Compound & Symmetry & Theory & Result \\
\hline
fergusonite lutetium niobate & C2/c & r²SCAN & formation energy per atom -3.43 eV/atom \\
KMn2H5 & I222 & r²SCAN & D_calc 2.26 g/cc; energy above the lowest-energy combination of other phases 157 meV per atom; cohesive energy Ec 2.36 eV/atom \\
K2NiBrCl4 & P4/mmm & r2SCAN+U+rVV10 & magnetic moment per atom 0.00 μB/atom \\
KV2P2 & I4/mmm & r²SCAN & magnetic moment per atom 0.00 μB/atom \\